Calculated properties

Compound  System  Theory  Remark  XPS binding-energy shift of O 1s from the same atom's defect-free value [eV]
Si4O5N2 on Si(001)  O atom (bonded to 2 Si at 1.64 Å with an angle of 166°; 2.2 Å from the defect's centre; 0.4 Å into the amorphous Si4O5N2 from the interface) at an N vacancy (charge 0; spin moment 1 μB; 0.4 Å into the amorphous Si4O5N2 from the interface) in a stack  PBEsol ΔSCF on HSE06 geometries  atoms' shifts narrowly missed their lab check; one small model of the interface; the mean of any spin-split line  -0.06